Computed values

compound, symmetry, case, theory, remark, result
BaFe2As2, -, "film, in (101) orientation,, roughly 8 Å in thickness, outermost As sites occupied by Bi", DFT (PBE), "doubtful: the cells may be in different spin or electronic states, so their differences needn't come from the stated change", mean nearest-neighbour distance 2.616 Å; thickness between the outermost atoms 6.848 Å; nearest-neighbour distance from a substitution site to the rest of the slab 2.670 Å
HfFeSe, F-43m, "(110) surface, 4.1 Å film", DFT (PBEsol), doubtful, mean nearest-neighbour distance 2.341 Å; extent of the slab's atomic coordinates along the surface normal 2.078 Å; closest atom–atom distance 2.308 Å
Co3Ni, P4/mmm, "(110) slab, thickness t = 5.2 Å", DFT (PBEsol), -, mean nearest-neighbour distance 2.408 Å; extent of the slab's atomic coordinates along the surface normal 3.390 Å; closest atom–atom distance 2.405 Å
Fe2P-type Pd2Si, -, "(10-10) slab, thickness t = 5.6 Å", DFT (PBEsol), -, mean nearest-neighbour distance 2.388 Å; extent of the slab's atomic coordinates along the surface normal 4.158 Å; closest atom–atom distance 2.376 Å
In2GaP3, Imm2, "(100) slab, thickness t = 8.1 Å", DFT (PBEsol), -, mean nearest-neighbour distance 2.405 Å; extent of the slab's atomic coordinates along the surface normal 6.591 Å; closest atom–atom distance 2.320 Å
MnP, -, "film, in (001) orientation,, roughly 9 Å in thickness, outermost P sites occupied by As", DFT (PBEsol), -, mean nearest-neighbour distance 2.271 Å; thickness between the outermost atoms 8.660 Å; nearest-neighbour distance from a substitution site to the rest of the slab 2.420 Å
Cd, I4/mmm, "(100) slab, thickness t = 13.4 Å", r2SCAN meta-GGA, -, mean nearest-neighbour distance 2.917 Å; extent of the slab's atomic coordinates along the surface normal 11.57 Å; closest atom–atom distance 2.917 Å
ordered Hg0.25Zn0.75S, Cm, "(010) slab, thickness t = 5.8 Å", DFT (PBEsol), -, mean nearest-neighbour distance 2.296 Å; extent of the slab's atomic coordinates along the surface normal 4.385 Å; closest atom–atom distance 2.242 Å
LiZn, Pm-3m, "(110) slab, thickness t = 8.6 Å", DFT (PBEsol), -, mean nearest-neighbour distance 2.612 Å; extent of the slab's atomic coordinates along the surface normal 7.663 Å; closest atom–atom distance 2.556 Å
Hf3Ge2, P4/mbm, "(100) slab, thickness t = 7.1 Å", DFT (PBEsol), -, mean nearest-neighbour distance 2.681 Å; extent of the slab's atomic coordinates along the surface normal 5.649 Å; closest atom–atom distance 2.598 Å
oP10-FeB4, -, "(010) slab, thickness t = 7.9 Å", DFT (PBEsol), doubtful, mean nearest-neighbour distance 1.739 Å; extent of the slab's atomic coordinates along the surface normal 7.307 Å; closest atom–atom distance 1.627 Å
rock-salt ZrN, Fm-3m, "(001) surface, 9.1 Å film", DFT (PBEsol), -, mean nearest-neighbour distance 2.203 Å; extent of the slab's atomic coordinates along the surface normal 6.900 Å; closest atom–atom distance 2.127 Å
HfSnO4, P21/c, "(001) surface, 10.8 Å film", DFT (PBE), -, mean nearest-neighbour distance 2.024 Å; extent of the slab's atomic coordinates along the surface normal 9.649 Å; closest atom–atom distance 1.947 Å
GaAl2N3, P-3m1, "(11-20) surface, 8.7 Å film", r2SCAN meta-GGA, -, mean nearest-neighbour distance 1.947 Å; extent of the slab's atomic coordinates along the surface normal 7.223 Å; closest atom–atom distance 1.896 Å
PbCl2-type ThS2, -, "(001) slab, thickness t = 8.6 Å", DFT (PBEsol), -, mean nearest-neighbour distance 2.759 Å; extent of the slab's atomic coordinates along the surface normal 8.560 Å; closest atom–atom distance 2.758 Å
NiAl5, C2/m, "(100) surface, 20.0 Å film", DFT (PBE), -, mean nearest-neighbour distance 2.619 Å; extent of the slab's atomic coordinates along the surface normal 18.17 Å; closest atom–atom distance 2.534 Å
ordered W0.5Mo0.5N, P3m1, "(11-20) slab, thickness t = 5.9 Å", DFT (PBE), -, mean nearest-neighbour distance 1.969 Å; extent of the slab's atomic coordinates along the surface normal 4.710 Å; closest atom–atom distance 1.930 Å
Ga2AlP3, I-4m2, "(100) slab, thickness t = 7.7 Å", DFT (PBEsol), -, mean nearest-neighbour distance 2.332 Å; extent of the slab's atomic coordinates along the surface normal 6.246 Å; closest atom–atom distance 2.317 Å
MnO, -, "(001) film, about 11 Å thick, with Co for the outermost Mn", DFT (PBEsol), -, mean nearest-neighbour distance 2.016 Å; thickness between the outermost atoms 8.364 Å; nearest-neighbour distance from a substitution site to the rest of the slab 2.122 Å
Hf3P2, Pnma, "(010) slab, thickness t = 3.6 Å", DFT (PBEsol), -, mean nearest-neighbour distance 2.529 Å; extent of the slab's atomic coordinates along the surface normal 2.350 Å; closest atom–atom distance 2.487 Å
ordered In0.5Ga0.5S0.5Se0.5, R3m, "2D form, 3-layer", PBE+D3(BJ), -, mean nearest-neighbour distance 2.513 Å; thickness between the outermost atoms 21.06 Å; mean spacing of neighbouring layers 8.008 Å
In2AlAs3, P3m1, "(11-20) surface, 6.3 Å film", DFT (PBEsol), -, mean nearest-neighbour distance 2.537 Å; extent of the slab's atomic coordinates along the surface normal 4.856 Å; closest atom–atom distance 2.429 Å
BiSbTe3, R3m, "2D form, 2-layer", PBE+D3(BJ), -, mean nearest-neighbour distance 3.057 Å; thickness between the outermost atoms 17.57 Å; mean spacing of neighbouring layers 10.10 Å
ordered SnTe0.5SSe0.5, Cm, "2D form, 2-layer", PBE+D3(BJ), -, mean nearest-neighbour distance 2.661 Å; thickness between the outermost atoms 9.534 Å; mean spacing of neighbouring layers 6.072 Å